Simulation summary

Task: estimate the HSE06 result for an N vacancy with added H and F near the interface of Al2O3 on GaN(0001) (1.5 Å deep in GaN, interface 1, Ga-face (0001) GaN/Al₂O₃) (remark: one site in one model; the defect moves or rebonds away from this site; includes a wider rearrangement of the stack; a lower state of another sort isn't counted; its depth differs with its charge; not checked against measurements).
Answer: binding energy (positive if bound) w.r.t. free H and F atoms, total charge +3 before and after 6.49 eV and binding energy (positive if bound) relative to a free H atom and a free F atom (Fermi level at the VBM of GaN) 6.49 eV

Q: What does HSE06 give for an O vacancy with added H and F near the interface of amorphous Al2O3 on β-Ga2O3(-201) (1.1 Å into the β-Ga2O3 from interface 1) (remark: one site in one model; its depth differs with its charge; not checked against measurements)?
A: The binding energy (positive if bound) w.r.t. free H and F atoms, total charge +2 before and after is 8.46 eV, the binding energy (positive if bound) relative to a free H atom and a free F atom (Fermi level at the VBM of β-Ga2O3) is 8.46 eV, the binding energy (positive if bound) relative to a free H atom and a free F atom (Fermi level at mid-gap of β-Ga2O3) is 8.46 eV and the binding energy (positive if bound) relative to a free H atom and a free F atom (Fermi level at the CBM of β-Ga2O3) is 4.83 eV.